Computed values

At the HSE06 level, the H_i–Pd_Si complex in diamond cubic Si (global-minimum configuration found for each charge state) shows a minimum principal component of the elastic dipole tensor, charge state +1, Fermi level at the valence band maximum (positive for expansion) of -5.1 eV, a middle of the three eigenvalues of the elastic dipole P, charge state q = +1, Fermi level pinned at the VBM, P > 0 for expansion of -5.1 eV and a highest principal component of the elastic dipole tensor, P_max (charge state +1, Fermi level at the valence band maximum, positive for expansion of the host) of 11.8 eV. At the harmonic transition-state theory on RPBE//rev-vdW-DF2 level, the dissociation of adsorbed HCHO into adsorbed HCO and H on CH2CHCHCH2-precovered Ru(0001) (2.0 CH2CHCHCH2 per nm²) (in-plane cell area 1.02 nm²) (remark: an adsorbed state may be short-lived) shows a log10 of the reverse rate constant in s⁻¹ at 300 °C, per site at unit coverages of 7.4. At the r2SCAN + a Boltzmann size-effect model level, Pd2In (Pnma) (J ⟂ [010] within the (001) surface plane, single crystal, Fuchs-Sondheimer-type diffuse surfaces with p = 0) (remark: not checked against measurements; its bulk resistivity comes from a calculation that missed its lab check) shows a square-wire resistivity at 295 K and 5 nm linewidth of 85.6 μΩ·cm, a square-wire resistivity at 295 K and 10 nm linewidth of 54.5 μΩ·cm and a square-wire resistivity at 295 K and 20 nm linewidth of 38.4 μΩ·cm. According to r2SCAN + one-dimensional multiphonon theory with HSE06 coupling, the F_i–Cl_C complex in 4H-SiC (at a cubic (k) C lattice site, total spin moment 0 μB in the +2 charge state and 1 μB in the +1 charge state) (remark: other routes probably dominate; such values missed their lab check badly, and real capture can be far faster) has a direct multiphonon hole capture cross-section at 300 K, charge state +1 of 2e-24 cm².